When Ge7C (P3m1) (+0.8% biaxial strain in the (0001) plane) is calculated with r2SCAN meta-GGA (remark: doubtful: the k-mesh, or the interpolation on it, may be too coarse), the density of states within about 0.2 eV of the Fermi level is 0.062 states/eV per atom.